DFT results

A Si_C-B_C pair in 4H-silicon carbide (4H polytype, charge 0, spin 1/2, on the quasi-cubic site of C and the quasi-cubic site of C, about C1 symmetry, nucleus: Si with 3 C at 1.88 to 1.89 Å and 1 B at 1.98 Å, 1.98 Å from the atom with the most spin) was studied in PBEsol on HSE06 geometries (remark: the isotropic part lacks core polarization), where its isotropic ²⁹Si hyperfine coupling a equals -69.0 MHz and its axial ²⁹Si hyperfine coupling b (A∥ = a + 2b) equals -13.3 MHz.